Computed values

Calculations on single Sn atom on freestanding 1T-TiS2 monolayer with one S vacancy in the top S layer with rev-vdW-DF2 on r2SCAN+rVV10 geometries (remark: the same calculation in r2SCAN+rVV10 missed its lab check) yield an energy relative to an adatom on the pristine sheet (at its deepest site) of 0.27 eV. With r2SCAN+rVV10, we obtain for one Mn atom on free-standing monolayer h-BN with a single B vacancy, at 6% biaxial tension (remark: this method missed its lab check) an energy relative to an adatom on the pristine sheet (at its deepest site) of -8.43 eV and an energy relative to an adatom on the pristine sheet (at the transition state for passing through) of -8.42 eV.